{"compound": "monoclinic zirconium dioxide", "space_group": "P21/c", "system": "C incorporated on the O sublattice (CO), three-coordinate oxygen site, charge state -2, defect density 1 × 10^20 cm^-3, without electron-phonon scattering, orientationally averaged", "method": "HSE06 (partly with r2SCAN force constants) + T-matrix and Boltzmann transport", "remark": "the same calculation in r2SCAN missed its lab check on dopants that give free carriers; the host's anharmonic force constants fit less well than usual", "κ_lat at room temperature with the defects modeled as pure mass disorder [W/(m·K)]": 10.6}
{"compound": "2H-molybdenum ditelluride", "system": "N at an interstitial site (N_i)", "method": "r2SCAN+rVV10", "remark": "the spin is unsure; a lower state may be missing", "number of unpaired electrons in the +1 charge state": 0.0, "number of unpaired electrons in the 0 charge state": 1, "number of unpaired electrons in the -1 charge state": 0.0, "μ_N in the PAW sphere at defect charge state q = 0 [Bohr magnetons]": 0.46}
{"compound": "amorphous In-Ga-Zn-O (In:Ga:Zn = 2:3:1)", "system": "In atom (bonded to 6 O at 2.10 to 2.45 Å), non-defective cell, melt-quench realization 6", "method": "DFT-r2SCAN", "remark": "such values missed their lab check, which had only other elements; a learned potential made the glass", "QCC C_Q for In-115 [MHz]": -248, "quadrupolar asymmetry parameter η_Q": 0.78}
{"compound": "the gas-phase abstraction CoH(PF3)4 + Cl → Co(PF3)4 + HCl", "method": "r2SCAN-D4//ωB97X-D3(BJ) (ωB97X-V for some structures)", "remark": "the same calculation in ωB97M-V missed its lab check on activation energies", "H(TS) − H(separated reactants) at 298 K on the doublet (S = 1/2) surface [kJ/mol]": -92.0}
{"compound": "amorphous HfO2 with 6.7 OH per nm²", "system": "reaction O-Hf(C5H5)(NMe2)2* + H2O → O-Hf(C5H5)(NMe2)(OH)* + HNMe2 (co-reactant's ligand exchange; following O-H* + HfCp(NMe2)3 → O-Hf(C5H5)(NMe2)2* + HNMe2; the grafted Hf is bonded to one O and one OH of the surface), 1.19 nm² cell", "method": "rev-vdW-DF2//r2SCAN+rVV10", "remark": "r2SCAN+rVV10 missed its lab check on barriers; a higher saddle may lie on the way; one patch of a glass that a learned potential made; the barrier may be largely the molecule's release from another site", "transition-state energy relative to the adsorbed state [eV]": 0.67, "saddle-point energy relative to the separated reactants [eV]": -0.09, "E_b,rev referenced to the adsorbed products [eV]": 1.45}
{"compound": "bare Ru(0001)", "system": "band of the skeletal bend at N bonded to two C and two Ru (mixed with the antisymmetric Ru-N stretch of N bonded to two C and two Ru; skeletal bend at Ru bonded to N and 9 Ru; the lower in wavenumber of 2 such; one mode per cell) at the reacting site after the step Ti(NMe2)4 → Ti(NMe2)3* + NMe2*, 1.0 nm² cell", "method": "r2SCAN+rVV10", "remark": "the product may have lower forms", "proportion of the band due to the named motion [%]": 45}
{"compound": "amorphous In-Ga oxide (In:Ga = 1:1)", "system": "Ga atom (with a share of the trapped electrons; neighbours O at 1.86, 1.88 and 2.13 Å; nearest metal Ga at 2.58 Å; 1.56 Å from the defect) at an O vacancy holding one H (charge -1; as H on metal; the missing O was bonded to 1 In and 2 Ga; nearest metals Ga at 1.6 Å, Ga at 1.6 Å, In at 2.3 Å, In at 3.4 Å and Ga at 3.6 Å)", "method": "HSE06 on r2SCAN geometries", "remark": "such values missed their lab check; a learned potential made the glass; metals trap two of the electrons, and in HSE06 such forms are almost never as stable as charge +1", "⁷¹Ga QCC (C_Q) [MHz]": 36.0, "quadrupolar asymmetry parameter η_Q": 0.47}
{"compound": "Mo3Al", "space_group": "Pm-3n", "system": "Mn diffusing by the vacancy mechanism, Mo sublattice, paired with V_Mo, rich limits at the elemental references or the onset of spontaneous vacancy formation, other compounds not considered", "method": "DFT-r2SCAN", "remark": "this method missed its lab check; an upper bound; diffusion in real samples may be far faster", "activation energy of diffusion with equilibrium vacancies, Mo-rich [eV]": 6.33, "activation energy of diffusion with equilibrium vacancies, Al-rich [eV]": 5.98}
{"compound": "zinc blende AlN co-doped with 16.7% Ga and 16.7% Lu on the cation sites", "system": "σ = 0, single SQS configuration, Al32Ga8Lu8N48", "method": "DFT-PBEsol", "remark": "not checked against measurements", "relative energy with respect to the wurtzite phase [meV per formula unit]": 48.8}
{"compound": "beta-silicon nitride", "system": "Ge–Ge complex (GeSi–GeSi), charge -1, spin 1/2, about C1 symmetry, nucleus: Si with 4 N at 1.70 to 1.75 Å, 3.15 Å from the atom with the most spin", "method": "DFT-HSE06", "remark": "this charge is never the stable one; the isotropic part lacks core polarization", "²⁹Si principal hyperfine coupling constant (smallest in magnitude) [MHz]": -19.1, "intermediate-magnitude principal value of the ²⁹Si hyperfine tensor [MHz]": -19.1, "²⁹Si HF tensor principal value A_ii (largest in magnitude) [MHz]": -22.3}
{"compound": "gas-phase reaction Ir(C2H4)(acac) + CH4 → IrH(C2H4)(acac)(CH3)", "system": "acac: acetylacetonate", "method": "PBE0-D3(BJ)//ωB97X-D3(BJ)", "remark": "the same calculation in ωB97M-V missed its lab check on activation energies", "relative enthalpy ΔH of the singlet TS in step 2 of 2 at 298 K (separated reactants as zero) [kJ/mol]": -81.3}
{"compound": "cubic diamond (carbon)", "system": "Be–Al complex (BeC–AlC), lowest formation energy configuration for each q", "method": "DFT-HSE06", "thermodynamic transition level ε(0/-1) relative to the valence band maximum at a hydrostatic volumetric strain of -1.5% [eV]": 1.305, "thermodynamic transition level ε(0/-1) relative to the valence band maximum at a hydrostatic volumetric strain of +1.5% [eV]": 1.263, "defect level (0/-1) above E_v with -2% biaxial strain in the (001) plane, in the energetically preferred orientation [eV]": 1.304, "defect level (0/-1) above E_v with +2% biaxial strain in the (001) plane, in the energetically preferred orientation [eV]": 1.066, "CTL (0/-1) from the valence band edge at -1% strain, [110] uniaxial loading, most favourable orientation [eV]": 1.228, "CTL (0/-1) from the valence band edge at +1% strain, [110] uniaxial loading, most favourable orientation [eV]": 1.241}
{"compound": "[Y(C5H7O2)(OH)(H2O)5]+ in aqueous media", "system": "square antiprismatic, singlet, ligand bound by 2 carbonyl O; ligand, in any protonation state: acetylacetonate", "method": "B3LYP-D4/C-PCM with no outer waters", "distance from the most positive H to its bonded O atom [angstrom]": 0.970, "ZPE [kJ/mol]": 636.5, "yttrium coordination number (CN)": 8}
{"compound": "a single Co adatom at an A step (with a square microfacet) of Mg(0001)", "method": "transition-state theory on r2SCAN+rVV10", "remark": "this method missed its lab check on barriers; the adatom is metastable, as it's lower once it enters or rearranges the surface", "terrace hopping rate per path at 25 °C [s⁻¹]": 6.3e+10}
{"compound": "gas-phase ligand exchange Cu(acac)2 + Si2H6 → CuH(acac) + CH3C(O)CHC(CH3)OSiH2SiH3", "system": "acac: acetylacetonate", "method": "ωB97X-D3(BJ)", "reaction entropy change ΔS at 298 K and a pressure of 1 bar [J/(mol K)]": 36.4, "ZPE correction to ΔH_rxn [kJ/mol]": 1.2}
{"compound": "HfSiO4", "space_group": "I41/amd", "system": "F on O's site next to N on O's site, charge +1, spin 1/2, about Cs symmetry, nucleus: N with 1 Si at 1.74 Å and 2 Hf at 2.19 to 2.28 Å, part of the defect and with the most spin", "method": "DFT-HSE06", "smallest-magnitude principal value of the ¹⁴N hyperfine tensor [MHz]": -15.1, "intermediate-magnitude principal value of the ¹⁴N hyperfine tensor [MHz]": -16.5, "¹⁴N hyperfine A-tensor eigenvalue with the largest absolute value [MHz]": 101, "core contribution to A_iso(¹⁴N) [MHz]": -38.9}